Computed values

DFT-r2SCAN gives Na₂YbP₂O₇ (P1̄) a volume of 13.3 Å³/atom.
DFT-r2SCAN predicts that Nb5Rh4Zn (P4/mmm) has a colour CIELAB (L*) of 83, a colour CIELAB (a*) of -1, a colour CIELAB (b*) of 2 and a colour CIELAB (C*) of 2.
DFT-r2SCAN gives Ta₂NbGe (Cmcm) a resistivity times mean free path along worst axis of 22.9 ×10⁻¹⁶ Ω m².
DFT-r2SCAN gives BaIr₄In₆ (I4̄2m) an electrons per atom (filled shells, In 5p) of 1.9 and a band centre from the Fermi level (filled shells, In 5p) of -2.98 eV.
r²SCAN+rVV10 predicts that NiMnSe4 (P2/m) has a magnetic moment of 0.53 μB/atom.
r²SCAN+rVV10 gives C₁₂H₁₁BrO₄ (P1̄) a mean Bader basin volume (C) of 9.1 Å³, a mean Bader basin volume (H) of 5.8 Å³, a mean Bader basin volume (O) of 14.7 Å³ and a mean Bader basin volume (Br) of 36.1 Å³.
DFT-r2SCAN predicts that La₂Ni₆Al (P3̄m1) has a volume of 15.7 Å³/atom.
DFT-r2SCAN predicts that CaYCu₂ (P4/mmm) has a field gradient Vzz (Cu) of -1.63 ×10²¹ V/m², a field gradient's asymmetry (Cu) of 0.00, a quadrupole coupling size (Cu) of 8.70 MHz and a highest NQR line (Cu) of 4.35 MHz.